We ran r²SCAN molecular dynamics on the recoil ejection of SiO from the surface of Si$_{0.5}$Ge$_{0.5}$(100)-(2×1) with one H per dimer atom plus 19.6 additional O per nm² (kick along the outward normal to the group SiO as a whole with ligands that it shared with its neighbours, which has 2 Si-O, 1 Si-Ge and 1 O-Si bonds to the surface and whose Si lies 4.75 Å below the highest atom, 1.22 nm² cell at 0 K, one trajectory after a recoil of 16.37 eV) (remark: may be off, as the trajectory didn't conserve energy well) and found that its kinetic energy of the SiO along the normal (at 121.59 fs) is 0.57 eV, its kinetic energy of the SiO along the normal (at 154.59 fs) is 0.43 eV, its kinetic energy of the SiO along the normal (at 192.09 fs) is 0.41 eV, its kinetic energy of the SiO along the normal (at 229.59 fs) is 0.42 eV and its kinetic energy of the SiO along the normal (at 265.59 fs) is 0.43 eV. We ran r²SCAN molecular dynamics on the recoil ejection of SiO from the surface of initially bare β-Si3N4(10-10), then modified (2 N replaced by 3 O: 3.0 per nm²) (kick along the outward normal to the group SiO as a whole with ligands that it shared with its neighbours, which has 1 Si-N, 2 Si-O and 1 O-Si bonds to the surface and whose Si lies 1.04 Å below the highest atom, 1.32 nm² cell at 0 K, one trajectory after a recoil of 20.83 eV) and found that its kinetic energy of the SiO along the normal (at 5.82 fs) is 16.44 eV, its kinetic energy of the SiO along the normal (at 12.78 fs) is 9.34 eV, its kinetic energy of the SiO along the normal (at 20.83 fs) is 6.26 eV, its kinetic energy of the SiO along the normal (at 32.38 fs) is 3.62 eV, its kinetic energy of the SiO along the normal (at 46.4 fs) is 2.33 eV and its kinetic energy of the SiO along the normal (at 63.45 fs) is 1.70 eV.